ωB97X-D3(BJ) gives gaseous Y(OEt)3 (name: triethoxoyttrium) an Y Hirshfeld charge of 0.97 e and a net Hirshfeld charge of each ethoxy ligand of -0.33 e. ωB97X-D3(BJ) predicts that gaseous YEt2(NH2)⁺ (doublet, rearranged, cation of: amidodiethylyttrium) has an Y Hirshfeld charge of 0.88 e and an unpaired spin population on yttrium from Hirshfeld analysis of 0.12.